DFT results

At the DFT-r2SCAN level, ScCo2C (P6222) (-1.2% uniaxial strain along [1-100]) shows a volume of 11.2 Å³ per atom.
According to PET-MAD-S 1.6 (machine-learned potential), Rh4AuMg3 (No. 139) has a Voigt–Reuss–Hill shear modulus of 63.21 GPa, an isotropic Young's modulus in the Voigt–Reuss–Hill (VRH) scheme of 165.7 GPa, a largest normal-mode wavenumber at the simulation cell's Brillouin-zone center of 333.6 cm-1, a relative energy vs. P4/mmm ordering of -22.99 meV/atom, a Poisson's ratio ν_H in the Hill approximation of 0.311 and an isotropic aggregate V_P of 4.923 km s⁻¹.
According to DD-RSH-CAM, Al6N5As (No. 146) (-0.5% (0001) biaxial strain) has a calculated energy gap of 3.57 eV.
At the DFT-PBEsol level, Ba4AsS3 (No. 221) shows a volume of 32.6 Å³ per atom.
At the DFT-PBEsol level, ZrSnSi2O8 (No. 82) (-3% (001) biaxial strain) shows a median energy of optical transitions of 9.684 eV, an E(ε) − E(0) of 26.91 meV/atom and a mean in-plane stress (negative in compression) of -14.63 GPa.
At the DFT-PBEsol level, Fe4CoNi15 (No. 123) shows a bulk modulus of 227 GPa.
At the DFT (LDA) level, ordered Ta0.5Nb0.5C (No. 187) shows an electronic DOS in a window of about ±0.2 eV centered on the Fermi energy of 0.399 states/eV per atom.
According to BLYP, AgSnBi (No. 215) (remark: doubtful) has a relative energy vs. F-43m ordering of 4.110 meV/atom.
At the DFT-PBEsol level, VIr4Co3 (No. 139) shows a volume of 12.4 Å³ per atom.
According to rev-vdW-DF2, MoS2 (molybdenum disulphide) (No. 186) has an electronic DOS in a window of about ±0.2 eV centered on the Fermi energy of 0.394 states/eV per atom.
According to DFT-r2SCAN, Ga2SeSTe (No. 9) (applied [010]–[001] shear of +1.5%) has a calculated energy gap of 2.22 eV.
At the DFT-r2SCAN level, Zr6PdSe2 (P-62m) shows an enthalpy of formation of -0.82 eV per atom.